Nb6Mo5Al (Immm) | r2SCAN meta-GGA | DOS near E_F (about ±0.4 eV): 0.616 states/eV per atom